DFT results

Crystal & Symmetry & System & Functional & Result \\
\hline
perovskite KMgF3 & Pm-3m & O on F's site, in the growth that favours it most & r2SCAN with HSE06 band edges & defect formation enthalpy with the Fermi energy at midgap 1.57 eV \\
Cu$_{4}$Ti$_{7}$S$_{16}$ (copper titanium sulfide) & R3m & (10$\bar{1}$4) facet, outermost layer CuTi$_{3}$S$_{8}$, subsurface 2 Cu & DFT-r2SCAN & E$_{vac}$ − E$_{F}$ 5.6 eV \\
CNZr$_{4}$ & Imma & (110) facet, outermost layer CNZr4, subsurface CNZr4 & DFT-r2SCAN & γ$_{surf}$ 1.7 J m⁻² \\
Cd$_{2}$ZnTe$_{3}$ (cadmium zinc telluride) & Cc & tellurium-on-zinc antisite defect, in the growth that favours it most & r2SCAN+rVV10 with HSE06 band edges & formation energy at the VBM for charge state +2 1.05 eV; formation energy at the VBM for charge state +1 1.17 eV; formation energy at the VBM for charge state 0 1.73 eV; formation energy at the VBM for charge state -1 3.04 eV; formation energy at the VBM for charge state -2 4.42 eV \\